Ta9Sn2Pb in C2/m, -2.4% biaxial strain in the (100) plane | PET-OMAD-S (machine-learned potential) (remark: without LO-TO splitting) | highest zone-center phonon 225 cm-1
SnSi4C5 in Imm2 | LDA | calculated band gap 0.9 eV
cubic zinc telluride, -0.5% isotropic strain within the (001) plane | r²SCAN | density 5.635 g/cm³ | mean distance to the nearest neighbour 2.643 Å | shortest distance from Zn to its first shell of neighbours 2.643 Å | longest distance from Zn to its first shell of neighbours 2.643 Å | strain normal to the (001) plane 0.540 % [measured: unstrained ZnTe (cubic, F-43m): density 5.72 g/cm³ (298 K)]
Al3Cu3Ir2 in No. 189 | optB88-vdW | volume 14 Å³/atom
Au3Pt2 in No. 166, +2% biaxial strain parallel to (0001), zero out-of-plane strain | r²SCAN+rVV10 | density of states within about 0.2 eV of the Fermi level 0.464 states/eV per atom
F6MgW in No. 225 | MS-PBEl (remark: doubtful: the average over energy may be far from the value at the Fermi level itself, and can even change the other way) | density of states within about 0.2 eV of the Fermi level 1.857 states/eV per atom
B2CuMo2 in No. 71 | PBEsol | density of states within about 0.2 eV of the Fermi level 0.378 states/eV per atom | shear modulus (Hill average) 169.5 GPa | Young's modulus (Hill average) 427.0 GPa | Drude plasma energy (mean over directions) 4.671 eV | resistivity times mean free path, ρλ (mean over directions) 11.07 10⁻¹⁶ Ω m² | Poisson's ratio (Hill average) 0.260
C3Cr2Ta2 in No. 12 | PBEsol | volume 11 Å³/atom
PSc2Sn in No. 166 | r²SCAN | density 4.583 g/cm³ | mean distance to the nearest neighbour 2.708 Å | lattice constant a 3.685 Å | lattice constant c 22.15 Å | mean distance from the P site to its 6 nearest neighbours 2.585 Å
BiHgP in No. 156 | PBEsol | bulk modulus 41 GPa
CsNaSe in No. 131 | PBEsol (remark: doubtful: the cell is unstable against strain in DFT) | elastic constant C11 22.87 GPa | elastic constant C12 18.13 GPa | elastic constant C13 10.26 GPa | elastic constant C33 27.14 GPa | elastic constant C44 -36.14 GPa
GaGeLiS3Se in No. 1 | r²SCAN | formation energy -0.8 eV/atom
InAl2As2Sb in P3m1 | HSE06 | calculated band gap 1.0 eV
ordered Mg0.25Cd0.75Te in No. 156 | evGW0@r²SCAN | calculated smallest direct gap 2.145 eV
S5SeSn3 in No. 157, +1.5% biaxial strain parallel to (0001), zero out-of-plane strain | HSE06+D3(BJ) | lowest optical phonon at the zone centre (negative if imaginary) 69.30 cm⁻¹
Ca4HIP2 in No. 166 | r²SCAN | calculated band gap 1.9 eV